Relaxed structures from a DFT study of Ni on Ga's site at the perfect basal screw dislocation in GaN (P63mc)

They can include metastable forms and reference structures, such as a clean host or a free molecule. Learned potentials proposed many of the starting structures, and made any amorphous part.

The defect in the dipole's cell (Ga287N288Ni, net moment 3 μB), relaxed in r2SCAN:
576
Lattice="16.6421 -15.5336 1.5917 16.5744 15.5336 -1.592 0 0 12.7345" pbc="T T T"
N 23.27 7.439 -0.691
Ga 10.366 8.082 -0.623
N 12.207 7.449 -0.473
Ga 21.433 8.089 -0.52
N 21.436 10.043 -0.496
Ga 12.211 10.667 -0.483
N 21.43 4.876 -0.411
Ga 12.22 5.499 -0.417
N 17.738 7.458 -0.409
Ga 15.898 8.091 -0.399
N 15.9 10.041 -0.399
Ga 17.739 10.68 -0.396
Ga 21.405 2.926 -0.255
N 15.905 4.865 -0.315
Ga 17.741 5.508 -0.328
N 17.734 12.631 -0.32
Ga 15.896 13.266 -0.293
N 12.204 2.262 -0.185
N 17.726 2.275 -0.143
Ga 15.894 2.915 -0.149
N 15.933 -0.317 0.132
Ga 17.763 0.329 0.105
N 21.451 -0.32 0.194
Ga 12.241 0.317 0.179
N 3.86 2.275 0.21
Ga 29.744 2.913 0.199
N 17.771 -2.901 0.321
Ga 15.932 -2.267 0.297
Ga 23.254 0.35 0.253
N 12.246 -2.918 0.388
Ga 21.466 -2.271 0.417
N 10.43 -0.324 0.377
N 26.005 2.245 0.358
Ga 10.413 -2.269 0.531
N 23.3 -2.895 0.636
Ga 7.609 2.903 0.563
N 7.613 4.853 0.613
Ga 26.051 5.49 0.629
N 10.404 -5.5 0.652
Ga 23.31 -4.85 0.66
N 27.014 -5.501 0.946
Ga 6.7 -4.849 0.937
Ga 24.202 8.084 0.88
N 6.69 -2.894 0.964
Ga 24.22 2.901 1.024
N 24.221 4.851 0.977
Ga 9.443 5.489 0.966
N 9.431 7.442 0.954
Ga 27.025 -2.272 1.072
N 20.501 7.461 1.087
Ga 13.135 8.086 1.127
N 13.138 10.034 1.115
Ga 20.505 10.679 1.112
N 28.857 -2.92 1.21
Ga 4.854 -2.271 1.175
N 27.048 -0.328 1.237
N 9.393 2.248 1.243
N 13.147 4.859 1.199
Ga 20.501 5.513 1.181
N 14.975 7.453 1.193
Ga 18.661 8.095 1.175
N 18.664 10.046 1.187
Ga 14.975 10.675 1.194
Ga 6.644 0.35 1.319
N 18.664 4.873 1.27
Ga 14.982 5.503 1.263
N 14.975 12.625 1.283
Ga 18.658 13.268 1.28
N 4.837 -0.319 1.393
Ga 28.854 0.318 1.423
N 20.47 2.275 1.376
Ga 13.136 2.912 1.397
Ga 18.647 2.922 1.427
N 32.537 -0.318 1.462
Ga 1.148 0.329 1.485
N 14.969 2.27 1.457
N 15.002 -13.263 1.728
N 18.689 -0.315 1.724
Ga 15.002 0.322 1.706
Ga 20.513 0.34 1.736
Ga 18.679 -12.612 1.754
N 13.177 -0.323 1.785
N 28.815 2.263 1.782
Ga 4.794 2.926 1.842
N 18.698 -10.661 1.913
Ga 15.015 -10.03 1.922
N 15.01 -2.908 1.904
Ga 18.694 -2.265 1.905
Ga 26.987 2.907 1.948
N 13.18 -10.673 1.988
Ga 20.534 -10.02 2
N 15.009 -8.08 1.993
Ga 18.695 -7.438 2.009
N 18.698 -5.487 1.999
Ga 15.01 -4.858 1.992
N 20.532 -2.901 2.009
Ga 13.171 -2.272 1.953
N 24.302 -0.314 2.025
Ga 9.446 0.319 1.96
N 6.59 2.242 2.027
N 20.534 -8.072 2.096
Ga 13.168 -7.447 2.061
N 13.172 -5.498 2.074
Ga 20.539 -4.853 2.072
N 9.465 -8.091 2.234
N 9.463 -2.907 2.165
Ga 24.251 -2.255 2.237
N 26.997 4.851 2.18
Ga 6.663 5.49 2.195
Ga 24.236 -7.449 2.305
N 24.243 -5.494 2.274
Ga 9.472 -4.857 2.257
N 7.634 -5.494 2.506
Ga 26.081 -4.858 2.524
Ga 7.64 -2.256 2.546
N 23.268 7.444 2.494
N 26.072 -2.908 2.62
N 10.388 4.851 2.598
Ga 23.272 5.49 2.578
Ga 10.365 8.083 2.56
N 23.198 2.244 2.742
N 12.206 7.45 2.711
Ga 21.432 8.092 2.664
N 21.436 10.045 2.688
Ga 12.209 10.669 2.701
N 3.921 -2.902 2.767
Ga 29.779 -2.272 2.829
N 7.688 -0.312 2.758
Ga 26.055 0.318 2.83
Ga 10.378 2.907 2.833
N 21.429 4.878 2.772
Ga 12.22 5.5 2.767
N 17.737 7.459 2.774
Ga 15.897 8.092 2.785
N 15.899 10.042 2.785
Ga 17.738 10.681 2.788
Ga 21.403 2.928 2.929
N 15.904 4.865 2.869
Ga 17.74 5.509 2.856
N 17.733 12.631 2.864
Ga 15.894 13.266 2.891
N 29.785 -0.323 3
Ga 3.901 0.339 3.034
N 12.204 2.262 2.998
N 17.723 2.275 3.041
Ga 15.892 2.916 3.034
N 2.076 -0.316 3.051
Ga 31.609 0.323 3.072
N 17.758 -13.259 3.324
Ga 15.926 -12.618 3.334
N 15.929 -0.317 3.317
Ga 17.757 0.329 3.289
N 21.446 -0.318 3.379
Ga 12.241 0.317 3.362
N 3.86 2.275 3.394
Ga 29.745 2.913 3.383
N 15.938 -10.668 3.501
Ga 17.774 -10.024 3.511
N 17.769 -2.902 3.505
Ga 15.93 -2.267 3.48
Ga 23.25 0.354 3.451
N 26.002 2.248 3.536
N 21.463 -10.656 3.594
Ga 12.253 -10.033 3.604
N 17.772 -8.075 3.594
Ga 15.931 -7.442 3.585
N 15.934 -5.492 3.586
Ga 17.773 -4.853 3.581
N 12.246 -2.918 3.572
Ga 21.463 -2.27 3.601
N 10.431 -0.324 3.56
N 12.24 -8.083 3.66
Ga 21.466 -7.441 3.703
N 21.47 -5.488 3.681
Ga 12.244 -4.865 3.672
Ga 10.413 -2.269 3.715
Ga 7.609 2.904 3.747
Ga 10.399 -7.45 3.811
N 10.404 -5.498 3.836
Ga 23.309 -4.846 3.843
N 23.299 -2.891 3.819
N 7.613 4.853 3.797
Ga 26.052 5.492 3.811
N 23.302 -8.09 3.875
N 27.012 -5.499 4.13
Ga 6.701 -4.848 4.12
N 6.69 -2.893 4.148
Ga 9.443 5.49 4.15
N 9.43 7.444 4.138
Ga 24.202 8.087 4.064
Ga 24.217 2.907 4.206
N 24.221 4.856 4.159
Ga 27.02 -2.268 4.254
N 20.5 7.463 4.271
Ga 13.134 8.087 4.31
N 13.136 10.036 4.299
Ga 20.504 10.68 4.296
N 28.852 -2.918 4.394
Ga 4.854 -2.271 4.359
N 27.036 -0.324 4.416
N 9.393 2.248 4.427
N 13.146 4.86 4.383
Ga 14.981 5.503 4.447
Ga 20.5 5.515 4.365
N 14.974 7.454 4.377
Ga 18.66 8.096 4.359
N 18.663 10.046 4.37
Ga 14.974 10.676 4.378
Ga 6.644 0.35 4.503
N 18.663 4.874 4.454
N 14.971 12.626 4.467
Ga 18.658 13.268 4.463
N 4.838 -0.319 4.576
N 32.533 -0.317 4.648
Ga 28.846 0.318 4.605
N 14.968 2.271 4.641
N 20.467 2.277 4.559
Ga 13.135 2.912 4.581
Ga 18.644 2.923 4.611
Ga 1.146 0.328 4.669
N 15.003 -13.263 4.911
Ga 18.679 -12.612 4.938
N 18.684 -0.315 4.907
Ga 15.001 0.322 4.891
Ga 20.506 0.342 4.919
N 13.176 -0.323 4.97
N 28.812 2.264 4.964
Ga 4.794 2.926 5.026
N 18.698 -10.661 5.097
Ga 15.016 -10.03 5.106
N 15.009 -2.908 5.088
Ga 13.171 -2.272 5.137
Ga 18.692 -2.265 5.089
Ga 9.446 0.319 5.143
Ga 26.986 2.909 5.128
N 13.181 -10.673 5.172
Ga 20.534 -10.02 5.184
N 15.009 -8.08 5.177
Ga 13.168 -7.447 5.244
Ga 18.695 -7.438 5.193
N 18.698 -5.487 5.182
Ga 15.01 -4.858 5.176
N 20.53 -2.901 5.193
N 24.293 -0.309 5.211
N 6.59 2.243 5.21
N 20.534 -8.071 5.28
N 13.172 -5.498 5.258
Ga 20.538 -4.853 5.256
N 9.463 -2.906 5.348
N 9.465 -8.089 5.417
Ga 9.472 -4.856 5.441
Ga 24.247 -2.252 5.422
N 26.996 4.852 5.362
Ga 6.663 5.49 5.378
Ga 24.235 -7.447 5.488
N 24.241 -5.491 5.457
N 7.634 -5.492 5.69
Ga 26.079 -4.855 5.708
Ga 7.64 -2.256 5.729
N 23.268 7.446 5.677
Ga 10.364 8.085 5.744
N 26.069 -2.905 5.803
N 10.388 4.851 5.782
Ga 23.271 5.493 5.761
Ga 21.431 8.093 5.848
N 7.688 -0.312 5.941
N 23.195 2.251 5.918
N 12.205 7.451 5.895
N 21.435 10.045 5.871
Ga 12.207 10.671 5.885
N 3.921 -2.901 5.95
Ga 29.774 -2.271 6.013
Ga 26.046 0.323 6.013
Ga 10.378 2.907 6.017
N 21.428 4.88 5.954
Ga 12.219 5.5 5.95
Ga 17.74 5.509 6.04
N 17.737 7.459 5.958
Ga 15.897 8.092 5.968
N 15.899 10.042 5.968
Ga 17.738 10.681 5.971
N 17.733 12.631 6.047
Ga 21.4 2.931 6.11
N 15.904 4.866 6.052
Ga 15.894 13.267 6.074
N 2.077 -0.315 6.234
N 29.773 -0.322 6.186
Ga 3.901 0.339 6.217
N 12.204 2.262 6.183
N 17.723 2.276 6.225
Ga 15.892 2.916 6.219
Ga 31.602 0.322 6.257
N 17.757 -13.259 6.508
Ga 15.925 -12.618 6.519
N 15.928 -0.317 6.501
Ga 12.241 0.317 6.547
Ga 17.756 0.329 6.474
N 21.44 -0.318 6.558
Ga 23.234 0.368 6.632
N 3.86 2.275 6.577
Ga 29.741 2.912 6.566
N 15.938 -10.669 6.685
Ga 17.774 -10.025 6.695
N 17.769 -2.902 6.689
Ga 15.93 -2.267 6.665
N 10.43 -0.324 6.744
N 25.999 2.252 6.716
N 21.463 -10.657 6.777
Ga 12.253 -10.033 6.787
N 12.24 -8.083 6.844
N 17.771 -8.075 6.778
Ga 15.931 -7.442 6.769
N 15.934 -5.492 6.77
Ga 17.773 -4.853 6.765
N 12.246 -2.918 6.756
Ga 21.461 -2.268 6.785
Ga 21.465 -7.441 6.887
N 21.47 -5.487 6.865
Ga 12.244 -4.865 6.855
Ga 10.413 -2.269 6.899
Ga 7.609 2.904 6.93
Ga 10.399 -7.449 6.995
N 10.405 -5.498 7.019
Ga 23.308 -4.846 7.027
N 23.297 -2.888 7.005
N 7.613 4.853 6.98
Ga 26.052 5.492 6.994
N 23.302 -8.089 7.058
Ga 24.202 8.085 7.249
N 27.01 -5.497 7.313
Ga 6.701 -4.848 7.304
N 6.69 -2.893 7.332
N 24.221 4.859 7.339
Ga 9.443 5.49 7.333
N 9.43 7.443 7.321
Ga 27.012 -2.265 7.44
Ga 24.217 2.91 7.383
Ga 4.854 -2.271 7.543
Ga 20.501 5.512 7.55
N 20.501 7.461 7.455
Ga 13.134 8.087 7.493
Ga 18.661 8.095 7.543
N 13.137 10.036 7.48
Ga 20.504 10.68 7.48
N 28.846 -2.915 7.579
N 27.011 -0.32 7.611
N 9.393 2.248 7.611
N 13.147 4.86 7.566
N 18.664 4.873 7.637
Ga 14.982 5.503 7.631
N 14.974 7.454 7.56
N 18.664 10.046 7.554
Ga 14.975 10.676 7.561
N 14.973 12.625 7.649
Ga 18.658 13.268 7.647
Ga 6.644 0.35 7.686
N 20.467 2.274 7.74
N 4.838 -0.319 7.76
N 32.534 -0.317 7.829
Ga 28.834 0.318 7.794
N 14.969 2.271 7.826
Ga 13.135 2.912 7.765
Ga 18.645 2.922 7.795
Ga 1.147 0.329 7.851
N 15 -13.263 8.095
Ga 18.679 -12.612 8.122
N 18.686 -0.315 8.091
Ga 15.001 0.322 8.076
Ga 20.512 0.34 8.104
N 28.808 2.263 8.148
N 13.177 -0.323 8.154
Ga 4.794 2.926 8.209
N 18.697 -10.661 8.281
Ga 15.014 -10.031 8.29
N 15.009 -2.908 8.273
Ga 13.171 -2.272 8.321
Ga 18.693 -2.265 8.273
Ga 9.446 0.319 8.327
Ga 26.982 2.907 8.312
N 13.179 -10.674 8.356
Ga 20.534 -10.021 8.367
N 15.008 -8.08 8.361
Ga 13.168 -7.447 8.428
Ga 18.695 -7.438 8.376
N 13.172 -5.498 8.442
N 18.698 -5.487 8.366
Ga 15.009 -4.858 8.36
Ga 20.539 -4.853 8.44
N 20.531 -2.9 8.378
N 24.273 -0.299 8.388
N 6.59 2.242 8.394
N 20.534 -8.072 8.463
N 9.463 -2.906 8.532
N 26.994 4.85 8.546
N 9.465 -8.089 8.6
N 24.241 -5.493 8.64
Ga 9.472 -4.857 8.625
Ga 24.235 -2.254 8.615
Ga 6.663 5.489 8.562
Ga 24.235 -7.448 8.671
N 7.634 -5.494 8.874
Ga 26.077 -4.854 8.892
Ga 7.64 -2.256 8.913
Ga 23.273 5.484 8.947
N 23.269 7.44 8.862
Ga 10.365 8.083 8.926
N 26.062 -2.9 8.99
N 10.388 4.851 8.965
Ga 21.433 8.091 9.032
N 3.921 -2.901 9.134
N 7.688 -0.312 9.125
N 23.209 2.244 9.072
N 21.431 4.871 9.138
Ga 12.219 5.5 9.134
N 12.206 7.45 9.078
N 17.738 7.458 9.142
N 21.436 10.044 9.055
Ga 12.21 10.669 9.067
Ga 29.777 -2.271 9.195
Ga 26.034 0.334 9.233
Ga 10.378 2.907 9.2
N 15.905 4.865 9.236
Ga 17.741 5.509 9.224
Ga 15.898 8.092 9.152
N 15.9 10.042 9.151
Ga 17.739 10.68 9.155
N 17.734 12.631 9.23
Ga 21.409 2.915 9.29
Ga 15.895 13.266 9.257
N 2.077 -0.315 9.417
N 29.781 -0.322 9.363
Ga 3.901 0.339 9.4
Ga 31.606 0.323 9.437
N 12.204 2.262 9.366
N 17.725 2.275 9.409
Ga 15.893 2.915 9.402
N 17.756 -13.259 9.691
Ga 15.925 -12.618 9.701
N 15.931 -0.317 9.685
N 21.457 -0.315 9.732
Ga 12.241 0.317 9.73
Ga 17.76 0.329 9.659
Ga 29.741 2.913 9.75
Ga 15.931 -2.267 9.848
Ni 23.273 0.343 9.836
N 3.86 2.275 9.761
N 15.938 -10.668 9.868
Ga 17.773 -10.025 9.878
Ga 17.773 -4.852 9.949
N 12.246 -2.918 9.94
N 17.77 -2.901 9.873
N 10.43 -0.324 9.928
N 26.004 2.251 9.908
N 21.463 -10.657 9.961
Ga 12.251 -10.034 9.971
N 12.239 -8.084 10.027
N 17.772 -8.075 9.961
Ga 15.931 -7.442 9.952
N 15.934 -5.492 9.954
N 21.469 -5.49 10.048
Ga 12.244 -4.866 10.039
Ga 21.469 -2.263 9.967
Ga 21.465 -7.442 10.07
Ga 10.413 -2.269 10.083
Ga 7.609 2.903 10.114
N 23.302 -8.09 10.242
Ga 10.398 -7.452 10.18
N 10.404 -5.5 10.204
Ga 23.308 -4.852 10.212
N 23.298 -2.898 10.192
N 7.613 4.853 10.164
Ga 26.046 5.482 10.179
Ga 24.202 8.083 10.432
N 27.012 -5.498 10.494
Ga 6.701 -4.849 10.488
N 6.69 -2.893 10.515
N 24.217 4.832 10.526
Ga 9.444 5.49 10.517
N 9.431 7.442 10.505
Ga 27.022 -2.266 10.623
Ga 24.206 2.866 10.569
N 20.501 7.459 10.638
Ga 4.854 -2.271 10.726
N 13.147 4.859 10.749
Ga 20.503 5.509 10.732
N 14.975 7.453 10.744
Ga 13.135 8.086 10.677
Ga 18.662 8.094 10.726
N 13.138 10.035 10.664
N 18.664 10.045 10.738
Ga 14.975 10.675 10.745
Ga 20.505 10.679 10.664
N 28.854 -2.918 10.761
N 27.045 -0.324 10.786
N 9.393 2.248 10.794
N 18.665 4.872 10.821
Ga 14.982 5.503 10.814
N 14.975 12.625 10.833
Ga 18.658 13.268 10.83
N 4.838 -0.319 10.943
Ga 6.644 0.35 10.87
N 20.474 2.277 10.925
Ga 13.136 2.912 10.948
N 32.536 -0.317 11.011
Ga 1.148 0.328 11.035
Ga 28.852 0.319 10.973
N 14.969 2.271 11.009
Ga 18.649 2.921 10.977
N 15 -13.263 11.278
Ga 18.679 -12.612 11.305
N 13.177 -0.323 11.337
N 18.697 -0.313 11.273
Ga 15.002 0.322 11.259
Ga 20.529 0.343 11.28
N 28.812 2.264 11.333
Ga 4.794 2.926 11.393
N 13.179 -10.674 11.539
N 18.697 -10.661 11.464
Ga 15.014 -10.03 11.473
N 15.009 -8.08 11.544
N 18.699 -5.487 11.55
Ga 15.009 -4.858 11.544
N 15.009 -2.909 11.456
Ga 13.171 -2.272 11.504
Ga 18.697 -2.263 11.455
Ga 9.446 0.318 11.511
Ga 26.984 2.907 11.502
Ga 20.534 -10.021 11.551
N 20.534 -8.072 11.647
Ga 13.168 -7.447 11.612
Ga 18.695 -7.438 11.56
N 13.172 -5.499 11.625
Ga 20.54 -4.852 11.622
N 20.534 -2.899 11.559
N 24.332 -0.326 11.592
N 6.59 2.242 11.577
N 9.463 -2.907 11.716
N 26.995 4.85 11.732
Ga 6.663 5.489 11.746
N 9.463 -8.096 11.784
N 24.244 -5.495 11.825
Ga 9.472 -4.857 11.808
Ga 24.255 -2.262 11.791
Ga 24.236 -7.45 11.855
N 7.634 -5.495 12.057
Ga 26.082 -4.86 12.076
Ga 7.64 -2.257 12.097
N 10.388 4.85 12.149
Ga 23.274 5.482 12.126
N 26.078 -2.912 12.172
N 3.921 -2.902 12.318
N 7.688 -0.312 12.309
N 23.201 2.24 12.293
Ga 29.779 -2.272 12.379
Ga 26.065 0.311 12.395
Ga 10.378 2.907 12.384
N 29.786 -0.323 12.549
N 2.077 -0.316 12.601
Ga 3.901 0.339 12.584
Ga 31.61 0.323 12.622
N 17.757 -13.259 12.875
Ga 15.925 -12.618 12.884
N 15.938 -10.668 13.051
N 21.463 -10.657 13.145
Ga 17.774 -10.025 13.062
N 17.772 -8.075 13.145
Ga 15.931 -7.442 13.135
N 15.935 -5.492 13.137
Ga 17.773 -4.852 13.132
Ga 12.252 -10.034 13.154
N 12.24 -8.084 13.211
N 21.47 -5.489 13.232
Ga 12.244 -4.866 13.222
Ga 21.465 -7.442 13.254
N 23.302 -8.09 13.426
Ga 10.398 -7.453 13.361
